DFT results

Within DFT-PBE, Ca3Al2Ge2 (Immm) is found to have a mean atomic volume of 25.1 Å³ per atom.
Within r2SCAN+rVV10, BiInF8 (P6222) is found to have a mean atomic volume of 16.6 Å³ per atom.